Computed values

Formula; Symmetry; Theory; Cell volume per atom [Å3/atom]
Ag16Zn8Sn7MoTe8S24; Cm; r2SCAN+rVV10; 24.3